Calculated properties

C10H10CdI2N10 in P-1 by r2SCAN+rVV10 => ΔHf -0.08 eV/atom
PdMg11Sr in C2/m by DFT-r2SCAN => elastic stiffness C11 66.5 GPa, elastic stiffness C12 28.1 GPa, elastic stiffness C13 25.2 GPa, elastic stiffness C22 64.3 GPa, elastic stiffness C23 33.6 GPa, elastic stiffness C33 62.1 GPa
NiK2Cl6 in Fm-3m by r2SCAN+U+rVV10 => electron DOS mass mde 1.5 m_e, effective conduction band density of states (300 K) 4.6e+19 cm^-3, gap to the next-higher conduction band 0.76 eV, mh 1.7 m_e, hole DOS mass mdh 6.7 m_e, effective valence band density of states (300 K) 4.4e+20 cm^-3
Au2RhY8 in C2/m by DFT-r2SCAN => atomic volume 26.8 Å3/atom
Tl2PdF4 in I4/mmm by DFT-r2SCAN => atomic volume 18.0 Å3/atom
WMnMgO6 in P42nm by r2SCAN+U => energy above the ground-state hull 61 meV/atom, mass density 6.42 g cm⁻³
Ir4Rh2RuCo in P2/m by DFT-r2SCAN => maximum sphere-projected spin moment 1.96 Bohr magnetons
Ba5Sb2 in C2/c by r2SCAN+rVV10 => electron DOS mass mde 2.1 m_e, effective conduction band density of states (300 K) 7.8e+19 cm^-3, energy of the next same-spin conduction band above the lowest conduction band 0.00 eV, energy separation to the opposite-spin conduction band minimum 0.03 eV, mh 1.4 m_e, hole DOS mass mdh 1.9 m_e